First-principles data

Formula, Functional, E_c(second layer) - E_c(first layer) [eV], E_v(first layer) - E_v(second layer) [eV], Calculated bandgap of the first layer [eV], Calculated bandgap of the second layer [eV]
In0.5Ga0.5As0.9375Sb0.0625/Al0.5Ga0.5As0.375Sb0.625 heterostructure grown on InP(001), HSE06+SOC, 1.02, -0.236, 0.562, 1.34
GaAs0.5Sb0.5/In0.5Ga0.5As on InP(001), HSE06+SOC, -0.448, 0.359, 0.741, 0.652